Formula & Space group & Functional & Mean electron effective mass [electron masses] \\
\hline
ZnAl4As4S & R3m & SG4 & 0.33 \\
SNF3 & Pnma & rev-vdW-DF2 & 0.89 \\